{"formula": "Li2AuSb", "sg": "F-43m", "xc": "r²SCAN+rVV10", "formation energy [eV/atom]": -0.56}
{"formula": "WTe2", "sg": "Pa-3", "case": "no spin", "xc": "r²SCAN+rVV10", "formation energy [eV/atom]": 0.41, "measured": "WTe2 (Pmn21): formation enthalpy -38 kJ/mol (single crystal, 298.15 K, fluorine combustion calorimetry)"}
{"formula": "Li7Sn", "sg": "Im-3m", "xc": "r2SCAN meta-GGA", "volume [Å³/atom]": 18.8}
{"formula": "Lu2Te3", "sg": "Fddd", "xc": "r2SCAN meta-GGA", "volume [Å³/atom]": 33.3}